Calculated properties

Compound & Case & Functional & Remark & ε(+2/0) − E$_{VBM}$ (monoclinic HfO$_{2}$) [eV] \\
\hline
O vacancy near the monoclinic-HfO$_{2}$(001)/amorphous-SiO$_{2}$ interface & z = 6.2 Å into a-SiO$_{2}$ (z = 0 at interface 2), bonding neighbors: 2 Si & HISS & one site in one model; includes a wider rearrangement of the stack; not converged with the cell's size; the same calculation in HSE06 missed its lab check & 3.35 \\